Computed values

SnGa2ZnO6 [R3, no. 146], +3% strain applied along the [11-20] axis / DSH / theoretical band gap: 4.60 eV
ZnPt2Ge2 [P-3m1, no. 164] / HSE06 / theoretical band gap: 0.00 eV
Pb4SbAsBr2 [I-4m2, no. 119] / PBEsol / theoretical band gap: 0.00 eV
MgLi2SiSe4 [I-42m] / HSE06 / theoretical band gap: 3.36 eV
Al3Ga2Sc3P8 [Cmm2, no. 35], +1.6% biaxial strain parallel to (001), zero out-of-plane strain / HSE06 / theoretical band gap: 1.71 eV
SnPt2U [P6_3/mmc, no. 194], biaxial ε_∥ = +0.8%, (0001) plane / PBEsol / theoretical band gap: 0.00 eV [experiment: unstrained SnPt2U (ZrPt2Al type, P63/mmc): band gap = 0 eV (a metal, no gap)]
C22H24S2 [P-1, no. 2], external pressure of 2 GPa / HSE06+D3 / theoretical band gap: 3.30 eV
Ag2Ba2O2Se [Immm, no. 71] / r2SCAN+D3(BJ) / theoretical band gap: 0.52 eV
BaPdO3 [P63/mmc] / r2SCAN / theoretical band gap: 1.79 eV
Sn3SSeTe [C2, no. 5], 71% unlike-species pairs, C2 ordering / HSE06 / theoretical band gap: 0.19 eV
Ni4IrW [F-43m, no. 216], -1.5% biaxial strain parallel to (001), zero out-of-plane strain / OFR2 / theoretical band gap: 0.00 eV
Ge2S3Te, sheet, +1.6% biaxial strain in its plane / r2SCAN / theoretical band gap: 0.00 eV